DFT results

According to r2SCAN, Ti2Te2S [P21/m] has a 11 component of the elastic stiffness tensor in Voigt notation of 74.4 GPa, a 12 component of the elastic stiffness tensor in Voigt notation of 27.5 GPa, a 13 component of the elastic stiffness tensor in Voigt notation of 28.7 GPa, a 22 component of the elastic stiffness tensor in Voigt notation of 102 GPa, a 23 component of the elastic stiffness tensor in Voigt notation of 27.5 GPa and a 33 component of the elastic stiffness tensor in Voigt notation of 80.3 GPa.
At the r2SCAN level, Sr2P2S6 [P21/c] shows a bulk elastic modulus of 32 GPa.
At the r2SCAN+rVV10 shifted to the HSE06 gap level, C3H9Al3NO14P3 [Cc] shows a refractive index n along [010] at λ = 589 nm of 1.53, a refractive index at 589 nm for light polarized at 15° to a of 1.55 and a principal index of refraction at λ = 589 nm with vibration direction 21° from c of 1.58.
According to r2SCAN, the yttrium platinum indium germanide Y2Pt4In3Ge [P-4m2] has an Y 4d partial density of states at the Fermi level per eV per Y atom of 0.46, a Pt 5d partial density of states at the Fermi level per eV per Pt atom of 0.17, an In 5s partial density of states at the Fermi level per eV per In atom of 0.037, an In 5p partial density of states at the Fermi level per eV per In atom of 0.26, a Ge 4s partial density of states at the Fermi level per eV per Ge atom of 0.015 and a Ge 4p partial density of states at the Fermi level per eV per Ge atom of 0.23.
According to r2SCAN, intermetallic Ca3Pd4Al7 [C2/m] has an Im ε_inter at ħω = 0.5 eV of 81, an Im ε_inter at ħω = 0.75 eV of 58, an Im ε_inter at ħω = 1 eV of 48, an Im ε_inter at ħω = 1.25 eV of 35, an Im ε_inter at ħω = 1.5 eV of 26 and an Im ε_inter at ħω = 2 eV of 17.
At the r2SCAN+U+rVV10 level, VI2Br [Amm2] shows an E_form of -0.70 eV atom⁻¹.
At the r2SCAN+U level, the manganese vanadium oxide Mn2VO4 [Cm] shows a me* of 2.30 m₀.
According to r2SCAN, Rh6Sn5B2 [P-62m] (remark: metallic, and in good metals electrons carry most of the heat) has a κe (Wiedemann–Franz, 300 K) of 37 W m⁻¹ K⁻¹, a bulk modulus divided by modulus of rigidity of 2.20, a vl of 5.22 km/s, a transverse wave speed cT of 2.78 km/s, an average speed of sound of 3.10 km/s, a Debye temperature of 365 K and a glass limit of κ_lat of 0.94 W m⁻¹ K⁻¹.
According to r2SCAN+rVV10, the potassium zinc tin selenide K2ZnSnSe4 [I-42m] has an effective mass of holes in the a–b plane of 0.83 m₀ and a c-axis hole mass mh,c of 1.3 m₀.
At the r2SCAN level, MnZnB [Cmcm] shows a ħω_p of 4.27 eV, a vF,rms of 4.64 ×10⁵ m/s, a product of electrical resistivity ρ and carrier mean free path λ of 12.9 ×10⁻¹⁶ Ω m², a minimum plasma frequency of 3.02 eV, a maximum plasma energy ħω_p of 5.13 eV and a resistivity × MFP along the best axis of 9.38 ×10⁻¹⁶ Ω m².
According to r2SCAN, intermetallic Ti2MoCo6Ni3 [R3m] has a principal component of the electric field gradient at the molybdenum site of -0.58 ×10²¹ V/m², an electric field gradient asymmetry η at the molybdenum nucleus of 0.00, an absolute value of the nuclear quadrupole coupling constant of molybdenum of 0.306 MHz, a highest pure quadrupole resonance frequency of molybdenum of 0.092 MHz, a principal component of the electric field gradient at the nickel site of -2.21 ×10²¹ V/m² and an electric field gradient asymmetry η at the nickel nucleus of 0.40.
According to r2SCAN+rVV10, AgAuSnSe4 [Imma] has an avg. Bader vol. (Ag) of 23.4 Å3, an avg. Bader vol. (Au) of 19.9 Å3, an avg. Bader vol. (Sn) of 17.5 Å3 and an avg. Bader vol. (Se) of 27.8 Å3.
According to r2SCAN, TiIrAl [P-62m] has a principal component of the electric field gradient at the titanium site of 1.91 ×10²¹ V/m², an electric field gradient asymmetry η at the titanium nucleus of 0.93, an absolute value of the nuclear quadrupole coupling constant of titanium of 11.4 MHz, a highest pure quadrupole resonance frequency of titanium of 2.21 MHz, a principal component of the electric field gradient at the aluminum site of 2.30 ×10²¹ V/m² and an electric field gradient asymmetry η at the aluminum nucleus of 0.36.
According to r2SCAN, ScPd2Si3 [C2/m] has a ⟨q_Bader⟩(Sc) of 1.64 e, a ⟨q_Bader⟩(Pd) of -1.20 e and a ⟨q_Bader⟩(Si) of 0.25 e.
At the r2SCAN shifted to the HSE06 gap level, the lithium tungsten oxide Li2W2O7 [P-1] shows a long-wavelength index of refraction of 1.98, a high-frequency dielectric constant ε∞ of 3.92, a RI at 589 nm of 2.03, a double refraction at long wavelengths of 0.107, a 589 nm birefringence of 0.115 and a V-number of 30.
According to r2SCAN, the 119Sn Mössbauer parameters of silver tin fluoride Ag6SnF12 [R-3] has a Sn isomer shift relative to CaSnO3 or SnO2 of -0.21 mm/s, a nuclear quadrupole splitting of Sn of -0.16 mm/s, a principal component of the electric field gradient at the tin site of 1.88 ×10²¹ V/m² and an electric field gradient asymmetry η at the tin nucleus of 0.00.